Simulation summary

Crystal	Case	Method	Remark	Core-level Rh 3d5/2 binding energy (from the Fermi level, calibrated to one measured line) [eV]	Core-level Rh 3d5/2 binding-energy shift (relative to the substrate's own line) [eV]
bare Rh(111)	surface Rh atom (bonded to H and 9 Rh, and to C of the adsorbate; 0.1 Å above the adsorbate-free surface's top heavy atom) beside the adsorbed product of the step NMe2* → MeN=CH2* + H* (earlier: NMe2 is adsorbed alone), coverage 1.01 per nm²	PBEsol ΔSCF on r2SCAN+rVV10 geometries	its lab check passed, but had no case like this; the product may have lower forms	307.15	-0.07